compound  system  method  remark  result
non-crystalline InGaZnO4 formed by cooling at 3 kelvin per picosecond  In atom (bonded to 5 O; 3.73 Å from the defect) at an O vacancy (charge +2; the missing O was bonded to 3 Ga; nearest metals Ga at 1.7 Å, Ga at 2.1 Å, Ga at 2.7 Å, Ga at 2.7 Å and In at 3.3 Å)  r2SCAN  such values missed their lab check, which had only other elements; a learned potential made the glass; includes a lasting rearrangement of the glass  ¹¹⁵In quadrupolar coupling constant C_Q -214 MHz; EFG asymmetry parameter η 0.21
α-cristobalite SiO2(101) (4.9 single silanols per nm²) with adsorbed GaBr3  coverage 0.61 per nm², intact  rev-vdW-DF2//r2SCAN+rVV10  the same calculation in r2SCAN+rVV10 missed its lab check; counts from the monomer, though the vapour can be largely dimers  energy of adsorption, negative when adsorption is favorable -1.02 eV